DFT results

Au3Ca2MgZn4 (P-4m2) | r2SCAN meta-GGA | calculated band gap Eg: 0.0 eV
Hf2Ir3Y (P4/mmm) | r2SCAN meta-GGA | interband contribution to ε2 at 0.5 eV: 51 | interband contribution to ε2 at 0.75 eV: 32 | interband contribution to ε2 at 1 eV: 45 | interband contribution to ε2 at 1.25 eV: 33 | interband contribution to ε2 at 1.5 eV: 27 | interband contribution to ε2 at 2 eV: 18